[OFR2] V2Cu2AlIn [P4/nmm, #129], (2,2) superlattice: density of states within about 0.4 eV of the Fermi energy = 0.558 states/eV per atom
[GGA-PBEsol] NbPt3 [I4/mmm, #139]: density of states within about 0.4 eV of the Fermi energy = 0.556 states/eV per atom
[rev-vdW-DF2] ZrTaC2 [R-3m], 1 + 1 superlattice: density of states within about 0.4 eV of the Fermi energy = 0.273 states/eV per atom, modulus of rigidity (Hill average) = 206.2 GPa, E_VRH = 497.8 GPa, Poisson's ratio (Hill) = 0.207, longitudinal wave speed cL in a polycrystal = 7.338 km s⁻¹, polycrystalline transverse sound velocity = 4.460 km s⁻¹
[SOGGA] MnP-type PdSi: density of states within about 0.4 eV of the Fermi energy = 0.264 states/eV per atom
[GGA-PBEsol] HfRh2As2 [P-3m1, #164]: density of states within about 0.4 eV of the Fermi energy = 0.526 states/eV per atom
[r²SCAN] V2Ru4ZnSi [P4/mmm, #123], (1,1) superlattice: density of states within about 0.4 eV of the Fermi energy = 0.215 states/eV per atom
[HSE06+D3(BJ)] HfZrTi2Se2Te6 [Pm], 1 + 1 superlattice: density of states within about 0.4 eV of the Fermi energy = 0.224 states/eV per atom
[OFR2] Ti2Pt2CuPdAu2 [P-4m2, #115], (2,2) superlattice: density of states within about 0.4 eV of the Fermi energy = 0.608 states/eV per atom